DFT results

Crystal  Space group  Case  Functional  Remark  Substitutional energy [eV]
Ni6SiSb  #123  Bi_Sb, 1 in every 4 substituted  MS0  doubtful: it includes the strain energy of another functional's geometry  1.5
Zr2Si  #140  La_Zr, 1 in every 16 substituted  DFT (PBEsol)  -  1.6
In2Al4As5Sb  #156  Ge_Al (site 2 of 4), 1 in every 16 substituted  DFT-LDA  doubtful: it includes the strain energy of another functional's geometry  1.5
Sr5Pb3F  Fmmm  O substituting for F, 1 in 4  DFT (PBEsol)  -  0.9
ordered Cd0.6Hg0.4S0.6Se0.4  #5  In_Hg, 1 in every 6 substituted  DFT-LDA  doubtful: it includes the strain energy of another functional's geometry  -0.3
LaPdHg  #157  Zn_Pd (next to 6 Hg and 3 La), 1 in every 9 substituted  SCAN+rVV10  doubtful: it includes the strain energy of another functional's geometry  0.7
Sr3CaRu2O9  #14  Ba_Sr (site 3 of 3), 1 in every 12 substituted  r2SCAN+D3(BJ)  not the ground state; doubtful: it includes the strain energy of another functional's geometry  0.1
Sn3PtS3Se5  #156  Bi_Sn (site 2 of 3), 1 in every 9 substituted  SevenNet-l3i5 (machine-learned potential)  doubtful: it includes the strain energy of another functional's geometry  0.6
Ca2Zn3InGa4  #21  Hf_Ca, 1 in every 6 substituted  HSE06 hybrid DFT  doubtful: it includes the strain energy of another functional's geometry  1.6
β-MoGe2  #139  Cd_Ge, 1 in every 18 substituted  rVV10  doubtful: it includes the strain energy of another functional's geometry  1.1
Y2CuGa  #123  Sn_Ga, 1 in every 8 substituted  DFT (PBEsol)  -  -0.2
VNi2Si3  #115  Mo_V, 1 in every 4 substituted  PET-OMat-S (machine-learned potential)  -  1.0
Mo3VS4Te4  #6  I_Te (site 3 of 4), 1 in every 8 substituted  rVV10  -  0.4
Sc4GaAl2N7  Cm  Ti substituting for Sc (site 3 of 4), 1 in 12  r2SCAN+SOC  doubtful: it includes the strain energy of another functional's geometry  0.7
SrLaRh2N2  P-4m2  P substituting for N, 1 in 8  HSE06 hybrid DFT  -  0.7
zinc-blende BeSe  -  Co_Be, 1 in every 16 substituted  DFT (PBEsol)  -  2.1